First-principles data

Within GFN1-xTB (tight binding), Al2PAs (P4/mmm) is found to have a C$_{44}$ of 23.72 GPa, a Voigt-Reuss-Hill Poisson ratio ν$_{VRH}$ of 0.315, a polycrystalline longitudinal sound velocity of 5.925 km/s, a transverse sound velocity v$_{t}$ of the polycrystalline aggregate of 3.077 km/s and a Debye temperature (elastic) of 400.8 K.

Sb$_{2}$GaP$_{2}$As (Immm) (at 10 GPa) was studied in r2SCAN meta-GGA, where its electronic density of states near the Fermi level (within about 0.2 eV) equals 0.364 states/eV per atom.

Within HSEsol, NiAgAu$_{2}$In$_{2}$ (P3m1) is found to have an electronic density of states near the Fermi level (within about 0.2 eV) of 0.239 states/eV per atom.

Ti3MoCo2 (P-3m1) was studied in BEEF-vdW (remark: doubtful: it includes the strain energy of another functional's geometry), where its formation energy from the elements equals -0.3 eV atom⁻¹.

Within WC, PdAuP$_{2}$ (P$\bar{3}$m1) (at 2 GPa) is found to have an electronic density of states near the Fermi level (within about 0.2 eV) of 0.454 states/eV per atom and an average band velocity magnitude at E$_{F}$ of 5.955 10⁵ m/s.

SrCu$_{2}$O$_{3}$ (Pmmn) (-0.8% biaxial strain in the (010) plane) was studied in DFT (PBEsol), where its maximum distance from O to its first-shell neighbors equals 1.946 Å and its out-of-plane strain ε$_{⊥}$ for the (010) orientation equals 0.507 %.

Within r2SCAN meta-GGA, Co2NiAgAl4 (Pmm2) (remark: doubtful; without LO-TO splitting) is found to have a highest Γ-point phonon frequency of 375 1/cm.

Pb4GeSe2Te3 (I4mm) was studied in r2SCAN meta-GGA, where its formation energy from the elements equals -0.4 eV atom⁻¹.

Ti$_{12}$FeCo$_{3}$ (C2/m) (-1% biaxial strain in the (001) plane) was studied in EAM (force field), where its E$_{strained}$ − E$_{unstrained}$ equals 2.521 meV/atom and its direction-averaged in-plane stress σ$_{ip}$ (positive for tension) equals -2.554 GPa.

Within SevenNet-0 (machine-learned potential), Co3CuIn2 (P3m1) is found to have an average volume per atom of 15 Å3/atom.

Within r2SCAN meta-GGA, manganese(III) oxide (Mn$_{2}$O$_{3}$) (R$\bar{3}$) (-3% biaxial strain in the (0001) plane) (remark: without LO-TO splitting) is found to have a highest Γ-point phonon frequency of 639 1/cm.

Ti$_{2}$PdS$_{6}$ (P$\bar{1}$) was studied in rev-vdW-DF2 (remark: doubtful: the gap is so narrow that the bands may be inverted), where its average electron effective mass equals 0.32 mₑ.

Ba$_{2}$SrP$_{2}$O$_{8}$ (R$\bar{3}$m) was studied in G0W0+BSE, where its E$_{B}$ of the lowest-lying direct exciton equals 0.841 eV and its n at 589 nm including e–h interaction equals 1.792.

Within MS-PBEl, ordered Nb$_{0.75}$Ta$_{0.25}$Ru (P4/mmm) is found to have an electronic density of states near the Fermi level (within about 0.2 eV) of 0.854 states/eV per atom.

PdZrF$_{6}$ (R$\bar{3}$) (at 4.5 GPa) was studied in PBEsol+SOC, where its electronic density of states near the Fermi level (within about 0.2 eV) equals 1.075 states/eV per atom.

Within PBEsol+DMFT, Co3Pt2Cu (C2/m) (-0.75% biaxial strain in the (001) plane) is found to have a calculated band gap E$_{g}$ of 0.0 eV.